crystal & space group & method & theoretical least direct gap with spin-orbit coupling [eV] \\
\hline
K2 O21 Pb4 Si8 & P-1, No. 2 & r2SCAN & 3.77 \\
H6 Ir2 Mg1 Th1 & R-3m, No. 166 & r2SCAN & 1.19 \\
In6I3BrCl2 & C2/m & r²SCAN+rVV10 & 1.47 \\
Cl6 In1 Tl1 Zr1 & P-31c, No. 163 & r²SCAN+rVV10 & 2.74 \\
Ce1 O6 Pt1 Sr2 & C2/m, No. 12 & r2SCAN & 1.46 \\
Ag1 Bi1 Cr2 O8 & I-4, No. 82 & r2SCAN & 1.37 \\
O21 P6 Ta2 Zn1 & P2₁/c, No. 14 & r2SCAN & 3.76 \\
Ag1 I2 Rb1 & Cmcm, No. 63 & r²SCAN+rVV10 & 2.32 \\